Calculated properties

Q: What does DD-PBE0 give for PbZrO3 [Pbam] (+3% biaxial strain in the (001) plane)?
A: The calculated minimum direct band gap is 4.068 eV.

Q: What does DFT-r2SCAN give for Zn3SeTe2 [C222] (+0.75% equibiaxial strain in (001))?
A: The orientationally averaged effective hole mass (harmonic average) is 0.312 mₑ, the strain energy is 0.756 meV per atom and the average in-plane stress (tensile positive) is 0.745 GPa.

Task: estimate the DFT-HSE06 result for TiCu2Al [Fm-3m] (-2.4% equibiaxial strain in (111)).
Answer: near-Fermi-level density of states (DOS, window half-width ≈ 0.2 eV) 0.317 states/eV per atom and mean Fermi velocity ⟨v_F⟩ 6.741 10⁵ m/s

Task: estimate the r²SCAN+D3(BJ) result for Ba2Ag2ZnO2Se2 [I4/mmm] (remark: doubtful).
Answer: static dielectric constant ε_0 18.9

Q: What does GW (G0W0@r²SCAN) give for CuCd2GaTe4 [Pmn2_1]?
A: The calculated band gap is 1.26 eV.

Q: What does DFT-PBEsol give for SrFeBi2O6 [R3] (+3% uniaxial strain along [0001])?
A: The magnetic moment per atom is 0.40 μB/atom.

Task: estimate the MS-B86bl result for SrAuO2 [C2/m] (uniaxial [010] strain of -1.5%, laterally clamped).
Answer: strain energy 2.096 meV per atom and σ (uniaxial, tension positive) -2.428 GPa

Task: estimate the MACE-MPA-0 (machine-learned potential) result for BaBi2In2O7 [R32].
Answer: wavenumber of the lowest-lying optical phonon at the Brillouin zone centre (negative if imaginary) -112.5 cm^-1

Q: What does rVV10 give for PbSi5Se8 [C2/m]?
A: The V/N is 22.5 Å³ per atom.

Task: estimate the DFT-PBEsol result for Ti2NbWC3 [Cm].
Answer: calculated band gap 0.00 eV

Q: What does MACE-MPA-0 (machine-learned potential) give for Ti5Co6Ni [Immm] (+0.75% shear strain between [010] and [100])?
A: The strain energy is 0.167 meV per atom and the shearing stress (τ) is 0.562 GPa.

When Co (ε, P63/mmc) is measured, the bulk modulus is 183 GPa (298 K).
Task: estimate the DFT-PBEsol result for Co [R-3m].
Answer: incompressibility 245 GPa

Q: What does MACE-MPA-0 (machine-learned potential) give for Ti2Ni3Cu3 [R32] (remark: without LO-TO splitting)?
A: The highest phonon wavenumber at q = 0 (without LO–TO splitting) is 311 cm^-1.

Q: What does DFT (LDA) give for ScMnPd2 [P4/mmm]?
A: The magnetic moment per atom is 0.94 μB/atom.

Q: What does DFT-HSE06 give for ScAgHfS4 [Imma] (-1% uniaxial strain along [010])?
A: The calculated minimum direct band gap is 1.616 eV, the strain energy is 0.491 meV per atom and the σ (uniaxial, tension positive) is -0.672 GPa.

As measured, ZrSiO4 (I41/amd) has a bulk modulus of 227 GPa (zircon, single crystal, linear P-V fit, static compression XRD).
Q: What does DFT-PBEsol give for zircon (ZrSiO4)?
A: The incompressibility is 221 GPa.

Task: estimate the DFT (LDA) result for V2Pt2S6TeSe [P1].
Answer: near-Fermi-level density of states (DOS, window half-width ≈ 0.4 eV) 0.494 states/eV per atom, spin polarisation near the Fermi level 47.40 % and maximum site-projected spin moment 1.088 Bohr magnetons

Task: estimate the DFT-PBEsol result for MoCoCu2 [P4/mmm] (remark: doubtful).
Answer: magnetic moment per atom 0.14 μB/atom

Task: estimate the PET-OMat-S+D3(BJ) (machine-learned potential) result for RbGeBiI6 [P312].
Answer: formation energy per atom -0.93 eV atom⁻¹

Task: estimate the DFT-r2SCAN result for MnFe6 [C2/m] (+1% uniaxial strain along [010]) (remark: not the ground state; doubtful: it relaxed to a cell whose proportions differ from the given one's by over 8%).
Answer: near-Fermi-level density of states (DOS, window half-width ≈ 0.2 eV) 0.779 states/eV per atom, spin polarisation near the Fermi level -64.67 %, maximum site-projected spin moment 3.519 Bohr magnetons, strain energy 0.905 meV per atom and σ (uniaxial, tension positive) 1.962 GPa

Q: What does DFT-r2SCAN give for Sr2SnO4 [Fddd]?
A: The median optical transition energy is 9.081 eV.

Task: estimate the DFT-HSE06 result for Ta3WSi2C6 [P3m1] (remark: doubtful: it includes the strain energy of another functional's geometry).
Answer: formation energy per atom 0.13 eV atom⁻¹

Task: estimate the DFT-r2SCAN result for Ru2RhAl3 [P4/mmm].
Answer: formation energy per atom -0.90 eV atom⁻¹

Q: What does r²SCAN+rVV10 give for Hf2W2SSe7 [P3m1]?
A: The near-Fermi-level density of states (DOS, window half-width ≈ 0.4 eV) is 0.316 states/eV per atom.

Task: estimate the DFT-r2SCAN result for PbSn4MgSe6 [P2/m].
Answer: calculated density 6.106 g cm⁻³, ⟨d_NN⟩ 2.898 Å, lattice parameter along the a axis 7.374 Å, unit-cell parameter b 4.224 Å, c-axis lattice parameter 10.30 Å and β (conventional cell) 90.41 °

Q: What does DFT-r2SCAN give for Cr3Ga [Pm-3n]?
A: The calculated band gap is 0.00 eV.

Task: estimate the PET-OMAD-S (machine-learned potential) result for Pt3AgGa2 [P4/mmm] (remark: without LO-TO splitting).
Answer: highest phonon wavenumber at q = 0 (without LO–TO splitting) 218 cm^-1

Task: estimate the OFR2 result for Ni3Au2AgBi2 [Amm2] (remark: doubtful: it includes the strain energy of another functional's geometry).
Answer: formation energy per atom 0.23 eV atom⁻¹

Q: What does DFT-HSE06 give for Co2Pt [Cmcm] (uniaxial strain ∥ [100]: -1.2%)?
A: The near-Fermi-level density of states (DOS, window half-width ≈ 0.2 eV) is 0.329 states/eV per atom, the spin polarisation near the Fermi level is -21.60 % and the maximum site-projected spin moment is 2.226 Bohr magnetons.

Task: estimate the LDA (VWN) result for Zn2BiSbO6 [R-3].
Answer: calculated minimum direct band gap 2.424 eV

Q: What does DFT-HSE06 give for MgPb3Se2Te2 [R3m] (-3% biaxial strain in (10-10), no Poisson relaxation)?
A: The calculated band gap is 0.76 eV.

Task: estimate the DFT-HSE06 result for BaLi4P2 [R-3m].
Answer: calculated density 2.845 g cm⁻³, ⟨d_NN⟩ 2.639 Å, lattice parameter along the a axis 4.335 Å, c-axis lattice parameter 24.43 Å and avg. NN distance at the P site (7 neighbors) 2.620 Å